DFT results

Pt$_2$TiO$_6$ (C2/m), (401) facet / r2SCAN+U / surface energy γ 1.35 J/m²
Ti$_4$N$_3$ (C2/m), (201) facet / r2SCAN / surface energy γ 2.13 J/m²
Mn$_2$FeC (P2$_1$/c), (10-4) facet / r2SCAN / surface energy γ 1.76 J/m²
Ti(TeO$_3$)$_2$ (P2$_1$/c), (001) facet / r2SCAN+rVV10 / surface energy γ 0.75 J/m²
Cs$_2$MgTiSi$_2$ (P-4m2), (001) facet / r2SCAN / surface energy γ 0.06 J/m²
Rh$_3$Sn$_2$Si (P-62m), (0001) facet / r2SCAN / surface energy γ 1.37 J/m²
Hf$_5$Al$_3$N (P6$_3$/mcm), (10-10) facet / r2SCAN / surface energy γ 1.91 J/m²
NaTaO$_3$ (R3c), (01-12) facet / r2SCAN (remark: may be polar) / surface energy γ 1.18 J/m²
(ClF2)(PF6) (Pcca), (010) surface / r2SCAN+rVV10 / surface energy γ 0.16 J/m²
Ba$_3$Ga$_3$N$_5$ (C2/c), (001) facet / r2SCAN / surface energy γ 0.75 J/m²
MgAl2S4 (I-4), (121) surface / r2SCAN (remark: may be polar) / surface energy γ 0.77 J/m²
TaNb$_2$B$_2$ (P4/mbm), (221) facet / r2SCAN / surface energy γ 3.37 J/m²
SrWO$_4$ (P2$_1$/c), (120) facet / r2SCAN / surface energy γ 0.46 J/m²
InSiSe$_3$ (P-31m), (0001) facet / r2SCAN+rVV10 / surface energy γ 0.14 J/m²
TiAl$_9$ (Cmmm), (131) facet / r2SCAN / surface energy γ 1.13 J/m²
Li$_2$ZnAl$_2$(CN$_2$)$_5$ (C222$_1$), (100) facet / r2SCAN / surface energy γ 0.59 J/m²